Pt$_{2}$SbTe$_{3}$ [P-1] by r²SCAN => B$_{0}$ 50 GPa
AuAl [P2$_{1}$/m] by LDA => B$_{0}$ 84 GPa
CuBe2GaTe4 [I-42m] by r2SCAN+rVV10 => B$_{0}$ 60 GPa
ZrTaSi$_{2}$PS [P4/nmm] by r²SCAN => B$_{0}$ 156 GPa
MnAg$_{5}$Sb$_{2}$ [Pmm2] by r²SCAN => B$_{0}$ 75 GPa
KV2O5 [P21/c] by r²SCAN => B$_{0}$ 30 GPa
La$_{2}$GeSb [P4$_{2}$/mmc] by r2SCAN+rVV10 => B$_{0}$ 58 GPa
Be$_{2}$SiC$_{2}$ [P4$_{2}$/nmc] by r²SCAN => B$_{0}$ 199 GPa